Computed values

BiBa2KO5 (space group Immm), -1.5% (010) biaxial strain, out-of-plane dimension fixed by LAK => m_e* 0.76 m_e
Mo3TaSe8 (space group P-6m2), -1.6% equibiaxial strain in (0001) by LDA+SOC => electronic DOS in a window of about ±0.4 eV centered on the Fermi energy 0.217 states/eV per atom
Zn2SrF6 (space group C2/m) by RPA@r²SCAN => formation energy per atom -3.08 eV atom⁻¹
Ba2CoCuN (space group P4/mmm) by PET-OMat-S (machine-learned potential) => bulk modulus 57 GPa